First-principles data

We ran r2SCAN on cubic titanium silicide TiSi2 (space group Fm-3m, No. 225) (remark: doubtful: it includes the strain energy of another functional's geometry) and found that its energy relative to the Fddd structure is 688.2 meV/atom.